{"compound": "SrRhGa", "space_group": "#129", "system": "+1.5% biaxial strain in the (001) plane", "method": "HISS", "near-Fermi-level density of states (DOS, window half-width ≈ 0.2 eV) [states/eV per atom]": 0.131, "E_strain [meV per atom]": 4.705, "average in-plane stress (tensile positive) [GPa]": 2.080}